Formula  System  Theory  Remark  E(+2/+1) − E<sub>v</sub>, m-HfO<sub>2</sub> [eV]  E<sub>CBM</sub>(monoclinic HfO<sub>2</sub>) − ε(+2/+1) [eV]  (+2/+1) charge transition level above the VBM of amorphous SiO<sub>2</sub> [eV]  E<sub>CBM</sub>(a-SiO<sub>2</sub>) − ε(+2/+1) [eV]
O interstitial (O_i) near the interface, m-HfO<sub>2</sub>(001) on a-SiO<sub>2</sub>  2.1 Å into the monoclinic HfO2 from interface 1, bonded to 1 O at charge +2, bonded to 1 Hf + 2 Si at charge -2  hybrid DFT (HSE06)  one site in one model; a metastable level; includes a wider rearrangement of the stack; the defect moves or rebonds away from this site; its depth differs with its charge; this method missed its lab check  2.52  3.17  3.06  4.41